cluster of 2 zinc atoms on a silanized, (101)-oriented α-cristobalite SiO2 substrate with 2.4 trimethylsilyloxy and 2.4 OH groups per square nanometre, unreacted on the surface by HSE06+D3(BJ)//r²SCAN+rVV10 (remark: the same calculation in r2SCAN+rVV10 missed its lab check; may include a change of the surface itself; an atom lies within the surface; the flat form isn't level) → energy difference between heaped or upright and flat-lying structures (former minus latter) -0.02 eV